Simulation summary

Q: What does DFT (r2SCAN) give for Sn15Sr2Ba2 [R-3m]?
A: The absolute value of eQV_zz/h at the strontium nucleus is 24.3 MHz and the max. NQR freq. (Sr) is 4.05 MHz.

Q: What does DFT (r2SCAN) give for Zr2CuAl5 [Pbam]?
A: The absolute value of eQV_zz/h at the copper nucleus is 17.6 MHz and the max. NQR freq. (Cu) is 8.81 MHz.

Q: What does DFT (r2SCAN) give for GaZn2Pt4Hf [P4/mmm]?
A: The absolute value of eQV_zz/h at the gallium nucleus is 6.92 MHz and the max. NQR freq. (Ga) is 3.46 MHz.

Q: What does r2SCAN+rVV10 give for K2TlTeS [P21/m]?
A: The absolute value of eQV_zz/h at the sulfur nucleus is 17.7 MHz and the max. NQR freq. (S) is 8.89 MHz.

Q: What does DFT (r2SCAN) give for Li2BeGeS4 [I-4]?
A: The absolute value of eQV_zz/h at the germanium nucleus is 0.478 MHz, the max. NQR freq. (Ge) is 0.080 MHz, the Vzz(S) is 15.0 ×10²¹ V/m², the asymmetry parameter of the electric field gradient at S is 0.38, the absolute value of eQV_zz/h at the sulfur nucleus is 25.2 MHz and the max. NQR freq. (S) is 12.9 MHz.

Task: estimate the DFT (r2SCAN) result for Gd2ZnS2O14Te2 [P-1].
Answer: absolute value of eQV_zz/h at the zinc nucleus 14.2 MHz, max. NQR freq. (Zn) 3.87 MHz, Vzz(Te) -48.9 ×10²¹ V/m², asymmetry parameter of the electric field gradient at Te 0.14, Vzz(S) 1.82 ×10²¹ V/m² and asymmetry parameter of the electric field gradient at S 0.65

Q: What does DFT (r2SCAN) give for Mg2Pd2In [Fdd2]?
A: The absolute value of eQV_zz/h at the palladium nucleus is 154 MHz, the max. NQR freq. (Pd) is 45.7 MHz, the Vzz(In) is -9.51 ×10²¹ V/m², the asymmetry parameter of the electric field gradient at In is 0.84, the absolute value of eQV_zz/h at the indium nucleus is 178 MHz and the max. NQR freq. (In) is 27.8 MHz.

Task: estimate the r2SCAN+rVV10 result for SrGeSe3 [P21/c].
Answer: absolute value of eQV_zz/h at the germanium nucleus 27.6 MHz and max. NQR freq. (Ge) 4.57 MHz

Q: What does DFT (r2SCAN) give for GdLaLi2F8 [I-4]?
A: The absolute value of eQV_zz/h at the gadolinium nucleus is 179 MHz and the max. NQR freq. (Gd) is 89.6 MHz.

Task: estimate the DFT (r2SCAN) result for MgCa2Si2O7 [P-421m].
Answer: absolute value of eQV_zz/h at the magnesium nucleus 2.21 MHz, max. NQR freq. (Mg) 0.663 MHz, Vzz(Si) 3.81 ×10²¹ V/m² and asymmetry parameter of the electric field gradient at Si 0.75

Q: What does DFT (r2SCAN) give for Ga2Ag15Ba2 [R-3m]?
A: The absolute value of eQV_zz/h at the gallium nucleus is 45.3 MHz and the max. NQR freq. (Ga) is 22.6 MHz.

Task: estimate the r2SCAN+U result for Mo2CuCaBa2F14 [C2/c].
Answer: absolute value of eQV_zz/h at the calcium nucleus 2.61 MHz, max. NQR freq. (Ca) 0.559 MHz, Vzz(Cu) -17.5 ×10²¹ V/m², asymmetry parameter of the electric field gradient at Cu 0.14, absolute value of eQV_zz/h at the copper nucleus 93.0 MHz and max. NQR freq. (Cu) 46.7 MHz